Computed values

r2SCAN ΔSCF on r2SCAN+rVV10 geometries run on hydroxylated m-HfO2(-111) with terminal and bridging OH coverages of 2.3 and 2.3 nm⁻², surface Hf atom (bonded to 6 O, and to Br of the adsorbate; 1.6 Å below the adsorbate-free surface's top heavy atom; one of 3 alike) beside reacted SiBr4 (split into Br3Si (on Hf and O) and Br (on Hf)), 0.76 nm⁻² coverage (remark: its lab check passed, but had no case like this; other products may be lower; less sure for a transition metal in a compound) finished: Hf 4f7/2 relative binding energy (substrate line set to zero) = 0.28 eV, Hf 4f7/2 initial-state shift vs. the substrate line = 0.24 eV, final-state term of ΔEB(Hf 4f7/2) relative to the substrate peak = 0.04 eV